Simulation summary

amorphous SiO2 with 4.1 OH per nm², reaction O-H* + Ru(dmpd)2 → O-Ru(dmpd)* + Hdmpd (Ru(dmpd)2 = bis(2,4-dimethylpentadienyl)ruthenium) at a full inhibitor layer of acetic acid (bound by AcOH + OH* → C2H3O2* + H2O; 3.4 per nm²), 1.45 nm² cell; ωB97M-V//r2SCAN+rVV10 (remark: not checked against measurements; from a constrained structure, not a true saddle; one patch of a glass that a learned potential made; the slab has a lower form); TS energy relative to separated reactants 0.57 eV; ETS − EIS, with the adsorbed state as initial state (IS) 1.44 eV; ETS(inhibited) − ETS(uninhibited), each at its best site 0.44 eV
W(110) (clean surface), reaction Mo(PhEt)2 → C16H19Mo* + H* (by C-H scission; Mo(PhEt)2 = bis(ethylbenzene)molybdenum) at a full inhibitor layer of butylphosphonic acid (bound by BuPO3H2 → PC4H10O3* + ½ H2; 5.4 per nm²), 1.48 nm² cell; optB88-vdW//r2SCAN+rVV10 (remark: not checked against measurements; from a constrained structure, not a true saddle); TS energy relative to separated reactants 6.59 eV; ETS − EIS, with the adsorbed state as initial state (IS) 7.48 eV; ETS(inhibited) − ETS(uninhibited), each at its best site 9.48 eV